{"compound": "LiNbF₆", "space_group": "No. 12", "method": "r²SCAN", "density [g cm⁻³]": 3.156, "mean nearest-neighbour (NN) spacing [angstrom]": 1.916, "cell parameter a [angstrom]": 9.297, "b-axis lattice constant [angstrom]": 5.528, "unit-cell parameter c [angstrom]": 5.355, "cell angle beta (conventional cell) [degrees]": 125.2}
{"compound": "ordered In₀.₂₅Al₀.₇₅As", "space_group": "No. 215", "system": "under uniaxial strain of -0.8% in the [001] direction", "method": "r²SCAN", "density [g cm⁻³]": 4.275, "mean nearest-neighbour (NN) spacing [angstrom]": 2.484, "shortest bond length from Al to its first coordination sphere [angstrom]": 2.466, "longest Al bond length in the first coordination shell [angstrom]": 2.467, "average strain perpendicular to the loading direction [%]": 0.268}
{"compound": "MgCd2ZnSTe3", "space_group": "Amm2", "method": "r²SCAN", "density [g cm⁻³]": 4.964, "mean nearest-neighbour (NN) spacing [angstrom]": 2.631, "cell parameter a [angstrom]": 4.391, "b-axis lattice constant [angstrom]": 8.913, "unit-cell parameter c [angstrom]": 12.47, "⟨d⟩ from the Mg site to its 4 NNs [angstrom]": 2.718}
{"compound": "Cu₂ZnGeSe₂Te₂", "space_group": "No. 42", "method": "r²SCAN", "density [g cm⁻³]": 5.760, "mean nearest-neighbour (NN) spacing [angstrom]": 2.464, "cell parameter a [angstrom]": 8.175, "b-axis lattice constant [angstrom]": 8.273, "unit-cell parameter c [angstrom]": 11.56, "⟨d⟩ from the Zn site to its 4 NNs [angstrom]": 2.577}
{"compound": "NiS", "space_group": "Fm-3m", "method": "PBEsol", "density [g cm⁻³]": 5.967, "mean nearest-neighbour (NN) spacing [angstrom]": 2.329, "cell parameter a [angstrom]": 4.657, "⟨d⟩ from the Ni site to its 6 NNs [angstrom]": 2.329, "experiment": "NiS (phase not stated): density 5.5 g/cm³ (298 K, hexagonal)"}
{"compound": "ordered CoPSe₀.₇₅S₀.₂₅", "space_group": "No. 146", "method": "r²SCAN", "density [g cm⁻³]": 6.133, "mean nearest-neighbour (NN) spacing [angstrom]": 2.249, "cell parameter a [angstrom]": 7.828, "unit-cell parameter c [angstrom]": 9.622, "mean nearest-neighbour (NN) distance of sulfur for a coordination number of 4 [angstrom]": 2.296, "mean nearest-neighbour (NN) distance of selenium for a coordination number of 4 [angstrom]": 2.347}
{"compound": "ordered Hf₅Zn₀.₅Cd₀.₅", "space_group": "No. 139", "method": "r²SCAN", "density [g cm⁻³]": 12.61, "mean nearest-neighbour (NN) spacing [angstrom]": 3.066, "cell parameter a [angstrom]": 4.487, "unit-cell parameter c [angstrom]": 25.66, "mean nearest-neighbour (NN) distance of zinc for a coordination number of 12 [angstrom]": 3.059, "mean nearest-neighbour (NN) distance of cadmium for a coordination number of 12 [angstrom]": 3.059}
{"compound": "Zr₃In₂Si", "space_group": "No. 123", "method": "r²SCAN", "density [g cm⁻³]": 7.167, "mean nearest-neighbour (NN) spacing [angstrom]": 2.974, "cell parameter a [angstrom]": 3.091, "unit-cell parameter c [angstrom]": 12.89, "⟨d⟩ from the Si site to its 12 NNs [angstrom]": 2.934}
{"compound": "La₂AuAl₇", "space_group": "No. 99", "method": "r²SCAN", "density [g cm⁻³]": 5.242, "mean nearest-neighbour (NN) spacing [angstrom]": 2.715, "cell parameter a [angstrom]": 4.370, "unit-cell parameter c [angstrom]": 11.01, "⟨d⟩ from the Au site to its 5 NNs [angstrom]": 2.558}
{"compound": "Ba₂AgCuSb₂", "space_group": "No. 187", "method": "r²SCAN", "density [g cm⁻³]": 6.224, "mean nearest-neighbour (NN) spacing [angstrom]": 3.027, "cell parameter a [angstrom]": 4.745, "unit-cell parameter c [angstrom]": 9.437, "⟨d⟩ from the Sb site to its 3 NNs [angstrom]": 2.739}
{"compound": "PtPbF₆", "space_group": "No. 148", "method": "PBEsol", "density [g cm⁻³]": 6.556, "mean nearest-neighbour (NN) spacing [angstrom]": 2.007, "cell parameter a [angstrom]": 5.444, "unit-cell parameter c [angstrom]": 15.29, "⟨d⟩ from the Pt site to its 6 NNs [angstrom]": 1.944, "experiment": "PtPbF6 (BaGeF6 type, R-3m): density 7.98 g/cm³ (powder)"}
{"compound": "PdPt₂Al₃", "space_group": "No. 123", "method": "r²SCAN", "density [g cm⁻³]": 11.14, "mean nearest-neighbour (NN) spacing [angstrom]": 2.649, "cell parameter a [angstrom]": 3.077, "unit-cell parameter c [angstrom]": 9.092, "⟨d⟩ from the Pt site to its 8 NNs [angstrom]": 2.651}